| crystal | symmetry | theory | resistivity times mean free path along worst axis [×10⁻¹⁶ Ω m²] |
|---|---|---|---|
| Ag₂Au₄Zn | Cmmm, #65 | r2SCAN meta-GGA | 14.3 |
| Y₇RuS₅ | Cmc2₁, #36 | r2SCAN meta-GGA | 132 |